Calculated properties

## Ti4Ga3Hg (space group #139)
MACE-MPA-0 (machine-learned potential) results
formation energy: -0.34 eV/atom

## 3R-copper indium oxide, [11-20], [1-100] shear strain component = +1.2%
DFT-PBEsol results
energy relative to the unstrained cell: 0.307 meV/atom
shear stress: 0.602 GPa